Simulation summary

A pair made of H in an interstitial position and Cl on the O site in monoclinic ZrO2 (space group P2_1/c) (charge -1, spin 1/2, on the O site with 3 Zr at a mean 2.09 Å, about C1 symmetry, nucleus: Cl with 1 H at 2.42 Å, 4 Zr at 2.44 to 2.85 Å and 3 O at 2.55 to 2.77 Å, part of the defect, 2.47 Å from the atom with the most spin) was studied in r²SCAN on HSE06 geometries, where its ³⁵Cl nuclear quadrupole coupling constant e²qQ/h equals 11.5 MHz and its atomic spin population (Voronoi partitioning) equals 0.020 electrons.